{"compound": "Ag", "space_group": "Fm3̄m, No. 225", "system": "free-standing [100] nanowire (d = 1.31 nm), 32-atom repeat unit", "method": "PBEsol + non-self-consistent spin-orbit coupling on rescaled r2SCAN geometries", "density of states at the Fermi level [states/(eV atom)]": 0.342}
{"compound": "fcc Ir", "system": "iridium-vacancy-assisted migration of iridium-site tin, path: the lowest for long-range travel", "method": "RPBE", "remark": "the same calculation in PBEsol missed its lab check", "lowest principal value of the saddle's elastic dipole less the ground state's orientation average (positive if it expands the crystal) [eV]": 0.2, "middle principal value of the saddle's elastic dipole less the ground state's orientation average (positive if it expands the crystal) [eV]": 4.4, "highest principal value of the saddle's elastic dipole less the ground state's orientation average (positive if it expands the crystal) [eV]": 17.4}
{"compound": "SiHCl₂(ads) → SiHCl(ads) + Cl(ads) on the Ru(0001) surface", "method": "optB88-vdW//rev-vdW-DF2", "remark": "the same calculation in rev-vdW-DF2 missed its lab check; the barrier may be far too high, as the path may not begin at the reactant's lowest pose", "activation barrier from the adsorbed reactant [eV]": 0.53}
{"compound": "bare Si(100), with buckled dimers (p(2×2))", "system": "band of the rock of CH3 bonded to N (the 2nd highest in wavenumber of 3 such; one mode per cell) at the reacting site after the step SiMe3(NMe2) → SiMe3* + NMe2*, 1.2 nm² cell", "method": "rev-vdW-DF2", "remark": "the product may have lower forms", "harmonic wavenumber [cm-1]": 1116}
{"compound": "two-atom system of uncharged Na and Os in free space", "system": "zero of energy at infinitely separated atoms, lowest electronic state obtained", "method": "scalar-relativistic LDA", "remark": "not checked against measurements; lacks spin-orbit coupling, which matters here", "interaction energy (1.5 Å apart) [eV]": 9.587, "interaction energy (1.6 Å apart) [eV]": 6.288, "interaction energy (1.8 Å apart) [eV]": 1.987, "interaction energy (2 Å apart) [eV]": -0.144, "interaction energy (2.2 Å apart) [eV]": -1.201, "interaction energy (2.4 Å apart) [eV]": -1.668}
{"compound": "an isolated pair of neutral Al and Pt atoms", "system": "lowest electronic state found, relative to the separate atoms", "method": "scalar-relativistic MP2", "remark": "not checked against measurements; lacks spin-orbit coupling, which matters here", "interaction energy (0.9 Å apart) [eV]": 185.8, "interaction energy (1 Å apart) [eV]": 117.5, "interaction energy (1.1 Å apart) [eV]": 72.70, "interaction energy (1.2 Å apart) [eV]": 44.50, "interaction energy (1.3 Å apart) [eV]": 26.58, "interaction energy (1.4 Å apart) [eV]": 15.03}
{"compound": "W segregant at the Ti-terminated Rh(111)/TiN(111) coincidence interface", "system": "areal solute density 1/1.00 nm⁻², commensurate 16:13 surface cells, θ = 13.9°, ε(TiN) = -0.4%, -0.4%", "method": "r²SCAN", "remark": "not checked against measurements; an idealized interface, with no sites tried inside the TiN", "segregation energy from a substitutional site in bulk Rh (negative if bound) (most stable site) [eV]": 0.26}
{"compound": "the gas-phase dissociative ionization e⁻ + BHMeCl → BHCl⁺ + CH3 + 2 e⁻", "method": "CCSD(T)//ωB97X-D3(BJ)", "remark": "not checked against measurements", "thermochemical threshold energy at 0 K [eV]": 12.01}
{"compound": "gaseous Ta(OMe)3", "system": "name: trimethoxotantalum", "method": "B2GP-PLYP-D3(BJ)//ωB97X-D3(BJ)", "remark": "not checked against measurements; spin-contaminated; the ion is at best metastable", "adiabatic electron affinity [eV]": -0.55, "anion vertical detachment energy [eV]": 0.37}
{"compound": "4H-SiC", "space_group": "P63mc", "system": "Cu on C's site, 4H polytype, quasi-cubic (k) C site, neutral, 3 unpaired electrons, 1e20 defects/cm³, averaged over directions", "method": "PBEsol (partly with r2SCAN force constants) + T-matrix and Boltzmann transport", "remark": "the same calculation in r2SCAN missed its lab check; leaves out scattering by the defect's spin or reorientation; from a small supercell, whose images affect the defect strongly", "lattice thermal conductivity at 200 K [W/(m K)]": 247, "lattice thermal conductivity at 400 K [W/(m K)]": 118, "lattice thermal conductivity at 600 K [W/(m K)]": 82.9}
{"compound": "wurtzite Ga0.75Sc0.25N with La on 12.5% of the cation sites", "system": "stress-free, one quasi-random Ga30Sc12La6N48 cell, single domain", "method": "HSE06", "remark": "not checked against measurements", "piezoelectric constant e33 [C/m²]": 1.79, "piezoelectric constant e31 [C/m²]": -0.56, "piezoelectric constant e15 [C/m²]": -0.33, "piezoelectric constant e31,f of a clamped film [C/m²]": -1.49}
{"compound": "the gas-phase reaction HfF4 + H2S → HfF3(SH) + HF", "method": "CCSD(T)//PBE0-D3(BJ)", "remark": "not checked against measurements", "reaction enthalpy at 298 K [kJ/mol]": 94.0}